At the PET-MAD-S 1.6+D3(BJ) (machine-learned potential) level, orthorhombic InAlGaN$_3$ (space group No. 31) shows a longitudinal speed of sound in a polycrystal of 7.274 km/s, a transverse speed of sound in a polycrystal of 4.039 km/s and an elastic Debye temperature of 582.1 K.